VHfSe4 in P21/m, No. 11, 2D sheet, 1L nanosheet
functional: rVV10
cleavage energy E_cl: 0.4 J/m^2

Zn3SSeTe in Imm2, No. 44
functional: Stillinger-Weber (force field)
bulk elastic modulus: 86 GPa

Sc4SbTe3 in I4/mmm, No. 139, (100) slab, 8.7 Å thick
functional: PBEsol
N(E) within ~0.2 eV of E_F: 0.587 states/eV per atom

AlGaMgSe2S2 in C2, No. 5
functional: r2SCAN
harmonic mean of the directional hole effective masses: 1.159 m_e
G_H: 23.34 GPa
E_Hill: 59.16 GPa
Poisson's ratio ν_H in the Hill approximation: 0.268
longitudinal sound velocity v_l (polycrystalline): 4.632 km/s
transverse acoustic velocity v_T in polycrystalline form: 2.610 km/s